With r²SCAN, we obtain for an O atom (bonded to 1 In, 1 Ga and 1 Zn; 2.72 Å from the defect) at an O vacancy holding one H (charge -1; as H on metal; the missing O was bonded to 1 In, 2 Ga and 1 Zn; nearest metals Ga at 1.8 Å, Ga at 2.1 Å, In at 2.3 Å, Zn at 2.4 Å and In at 3.7 Å) in amorphous InGaZnO₄ (a-InGaZnO₄) (remark: such values missed their lab check; a learned potential made the glass; metals trap two of the electrons, and in HSE06 such forms are almost never as stable as charge +1) a quadrupole coupling C_Q of ¹⁷O of 3.81 MHz and a field-gradient asymmetry η of 0.82.